First-principles data

Compound	Space group	System	Theory	Calculated band gap [eV]
BiSr$_{5}$PO$_{2}$	Cm, #8	at the lattice parameters of Ba$_{5}$BiPO$_{2}$	r²SCAN	1.08